TiSiC$_2$ [P6$_3$mc, No. 186], (0001) plane strained biaxially by -1.5%
functional: PET-MAD-S 1.6 (machine-learned potential)
atomic volume: 11.4 Å³ per atom

MnFeCo intermetallic [Fmm2, No. 42]
functional: MACE-MPA-0 (machine-learned potential)
elastic-constant Debye temperature T$_D$: 415.6 K